Calculated properties

Cu3Pd4Pt (Pmma) by DFT-r2SCAN => Pd 4d electron count per atom (filled states) 9.4, centroid of the occupied Pd 4d PDOS (EF = 0) -2.69 eV, Pt 5d electron count per atom (filled states) 9.0, centroid of the occupied Pt 5d PDOS (EF = 0) -3.12 eV, Cu 3d electron count per atom (filled states) 9.8, centroid of the occupied Cu 3d PDOS (EF = 0) -2.05 eV